Within r²SCAN, GaAl5SbAs5 (P3m1) (-1.5% biaxial strain in the (0001) plane) is found to have a lowest zone-center optical phonon frequency (negative if imaginary) of 40.30 1/cm.